Simulation summary

Within DFT-LDA, HfO<sub>2</sub> (polar orthorhombic Pca2₁) doped with Mg on 3.12% of the cation sublattice and charge-balanced by vacancies on 1.56% of O sites (film orientation (001), -1% biaxial strain, Hf<sub>31</sub>MgO<sub>63</sub> simulation cell, one quasi-random structure) (remark: not checked against measurements) is found to have a mean static relative permittivity at constant strain of 20.2, a static relative permittivity ε<sub>r</sub> along the film normal at constant strain of 21.0, an orientationally averaged ε<sub>∞</sub> of 5.09, a static relative permittivity ε<sub>r</sub> along the long axis a at constant strain of 18.1, an ε<sub>22</sub>^S (static) of 21.7 and a static relative permittivity ε<sub>r</sub> along the polar c-axis at constant strain of 21.0.

Within rev-vdW-DF2, Ir_5 cluster on monolayer MoTe<sub>2</sub> (before reaction with the surface) (remark: the same calculation in r2SCAN+rVV10 missed its lab check; the flat form isn't level) is found to have an energy of the heaped or upright form less the flat-lying form of -1.34 eV.

Within transition-state theory on optB88-vdW//r2SCAN+rVV10, the reaction Cl* + BuSH → SBu* + HCl (BuSH = butanethiol) on Cu(100), with half a layer of Cl in fourfold hollows (c(2×2)) (at a gas pressure of 10 Pa, in a 1.01 nm² simulation cell) (remark: r2SCAN+rVV10 missed its lab check on sticking probabilities) is found to have an Arrhenius activation energy of the surface reaction starting from the adsorbed state at 250 °C of 1.13 eV, a log k (base 10, k in s⁻¹) for the surface reaction from the adsorbed state at 250 °C of 0.1, a log10 of the rate constant of the reverse reaction in s⁻¹ at 250 °C of 2.6 and a log10 of the reactive sticking coefficient at 250 °C of -12.2.

the gas-phase DEA reaction NbF<sub>5</sub>(NH<sub>3</sub>) + e⁻ → NbF<sub>4</sub>(NH<sub>3</sub>) + F⁻ was studied in r2SCAN-D4//ωB97X-D3(BJ) (remark: not checked against measurements), where its thermochemical threshold at 0 K equals 2.42 eV.